{"formula": "monoclinic lanthanum orthophosphate(011) surface", "case": "terminated by O over O and La, from the bulk band edges", "xc": "hybrid DFT (HSE06)", "ionisation energy [eV]": 8.2}
{"formula": "LaNb3O9(10-1) surface", "sg": "P2_1/m", "case": "terminated by La over 2 O, from the bulk band edges", "xc": "hybrid DFT (HSE06)", "ionisation energy [eV]": 6.8}
{"formula": "Sb2AsSe2(10-1) surface", "sg": "C2/m", "case": "terminated by Sb over Se and As, from the bulk band edges", "xc": "hybrid DFT (HSE06)", "ionisation energy [eV]": 4.2}
{"formula": "BaMn2P2", "sg": "I4/mmm", "case": "(101) surface, ending in P over Mn, from the bulk band edges", "xc": "hybrid DFT (HSE06)", "ionisation energy [eV]": 4.9}